Calculated properties

formula & space group & functional & density of states within about 0.2 eV of the Fermi level [states/eV per atom] \\
\hline
CuAgCl$_6$ & P312, trigonal & PBEsol+SOC & 1.042 \\